DFT results

F₂NaO₄SV in P2₁/c, no. 14 (element: Na) was studied in PBEsol+U+V (each end's U and V by linear response), where its PBEsol+U+V mean deinsertion voltage from the starting composition to the Na-free host equals 4.55 V.
Within PBEsol+U+V (each end's U and V by linear response), F₃Na₂O₈PSV₂ in F222, no. 22 (element: Na) is found to have a PBEsol+U+V mean deinsertion voltage from the starting composition to the Na-free host of 4.34 V.
F₄NaO₃SV in P2₁/m, no. 11 (element: Na) was studied in PBEsol+U+V (each end's U and V by linear response), where its PBEsol+U+V mean deinsertion voltage from the starting composition to the Na-free host equals 4.15 V.